With ωB97M-V/SMD//B3LYP-D4 with 12 explicit outer waters, we obtain for aqueous [MoO2(O2)(H2O)2] (roughly trigonal prismatic, singlet, ligand bound by 2 O; ligand, in any protonation state: peroxide) a total IAO charge on the outer water molecules of 0.25 e.
Calculations on a surface O atom (bonded to H and Al, and to Si of the adsorbate; donating an H bond to Cl; 0.4 Å below the adsorbate-free surface's top heavy atom) beside reacted Si(nPr)Cl3 (split into C3H7Cl2Si (on O) and Cl (with no bond to the surface)) on amorphous Al2O3 with 7.2 OH per nm² (coverage 0.90 per nm²) with r2SCAN ΔSCF on r2SCAN+rVV10 geometries (remark: its lab check passed, but had no case like this; one small patch, and a learned potential made the glass; the surface is metastable, as it has a lower form; other products may be lower) yield a binding energy Eb of the oxygen 1s level with respect to the vacuum level of the surface without adsorbates (calibrated to one measured line) of 538.10 eV, an O 1s chemical shift referenced to the substrate's own O 1s line of 2.07 eV, an initial-state contribution to the O 1s core-level shift relative to the substrate peak of 1.84 eV and a screening component of the substrate-referenced oxygen 1s binding-energy shift of 0.23 eV.
Calculations on an inhibitor layer of N,N-dimethylaniline (bound by PhNMe2 → C8H10N* + ½ H2) on bare ruthenium(0001) (in-plane cell area 1.57 nm²) with RPBE//r2SCAN+rVV10 (remark: r2SCAN+rVV10 missed its lab check on layers' densities and losses) yield a reaction energy per additional molecule on increasing the coverage from 0 to 0.6 nm⁻² of -0.37 eV, a reaction energy per additional molecule on increasing the coverage from 0.6 to 1.3 nm⁻² of 0.24 eV, a reaction energy per additional molecule on increasing the coverage from 1.3 to 1.9 nm⁻² of 1.52 eV and a reaction energy per additional molecule on increasing the coverage from 1.9 to 2.5 nm⁻² of 2.55 eV.
With r2SCAN-D4/SMD//B3LYP-D4 with no outer waters, we obtain for the aqueous conversion of [Mg(SO4)(H2O)5] (octahedral, singlet, ligand bound by 1 sulfuryl O) to [Mg(SO4)(H2O)4] (trigonal bipyramidal, singlet, ligand bound by 1 sulfuryl O) (balanced by liquid water; ligand, in any protonation state: sulfate) (remark: not checked against measurements) a ΔG⦵ at 25 °C of 18.6 kJ mol⁻¹.
Calculations on an O atom (in ClHHfO; bonded to H and Hf) of the adsorbed product of the step (O)2HfCl2* + H2O → (O)2HfCl(OH)* + HCl (earlier: HfCl4 binds at O-H and loses Cl as HCl, then the grafted group loses Cl as HCl to another O-H) on amorphous SiO2 with 4.1 OH per nm² (coverage 0.69 per nm²) with r2SCAN+rVV10 (remark: one small patch, and a learned potential made the glass; the surface is metastable, as it has a lower form; the product may have lower forms) yield a length of the O–H bond of 0.96 Å, a length of the O–Hf bond of 1.90 Å and a vertical distance above the highest heavy atom of the adsorbate-free surface of 2.3 Å.
With r2SCAN ΔSCF on r2SCAN+rVV10 geometries, we obtain for a Cl atom (in Cl3Ta; bonded to Ta) of reacted TaCl5 (split into Cl3Ta (on Mo) and 2 × Cl (on Mo)) on clean (110) surface of molybdenum (coverage 0.89 × 10¹⁴ cm⁻²) (remark: not checked against measurements; other products may be lower) an initial-state part of the Cl 2p3/2 shift (relative to Cl bonded to Ta in gaseous TaCl5, the mean over its unlike such atoms, after adding the adsorbate-free surface's work function) of -0.62 eV.
With harmonic transition-state theory on RPBE//rev-vdW-DF2, we obtain for adsorbed Si3H8 + adsorbed I → adsorbed SiH3SiH2SiH2 + adsorbed HI on Si-terminated tetragonal MoSi2(112) a log10 of the forward rate constant in site⁻¹ s⁻¹ at 200 °C and unit coverages of -0.6, a log10 of the forward rate constant in site⁻¹ s⁻¹ at 300 °C and unit coverages of 1.6, a log10 of the forward rate constant in site⁻¹ s⁻¹ at 400 °C and unit coverages of 3.2 and a lg(k_rev/s⁻¹) at 300 °C, site-normalised, unit coverages of 7.4.
With scalar-relativistic LDA, we obtain for an isolated neutral Mg–Nb atom pair (lowest-energy electronic solution found, vs. two non-interacting atoms) (remark: not checked against measurements) a pair interaction energy at an interatomic distance of 1.8 Å of 3.926 eV, a pair interaction energy at an interatomic distance of 2 Å of 1.308 eV, a pair interaction energy at an interatomic distance of 2.2 Å of -0.028 eV, a pair interaction energy at an interatomic distance of 2.4 Å of -0.650 eV and a pair interaction energy at an interatomic distance of 2.6 Å of -0.888 eV.